Crystal  Space group  System  Method  Result
InAgSe2 (11-20) surface  R3m, rhombohedral  6.5 Å thin film  DFT (PBEsol)  electron affinity χ 4.66 eV
GaPdY2  P21/m, monoclinic  Au_Pd, 1-in-8 replacement  DFT (PBEsol)  D(E) averaged from about 0.4 eV below to about 0.4 eV above E_F 0.676 states/eV per atom
NiAgBi2  P-3m1  -  DFT (PBEsol)  lowest q = 0 optical phonon frequency ν_opt (minus sign if imaginary) 79.51 cm-1
Cu2Ti (100) surface  Cmcm, orthorhombic  15.7 Å thin film  WC  vacuum work function 4.77 eV